Crystal, Symmetry, Theory, Result
monoclinic Al4NP3, #8, r²SCAN, mean nearest-neighbour distance of Al 2.064 Å
monoclinic K3Al2GaSb3H3, #8, r²SCAN, mean nearest-neighbour distance of Al 1.657 Å; mean nearest-neighbour distance of Ga 1.633 Å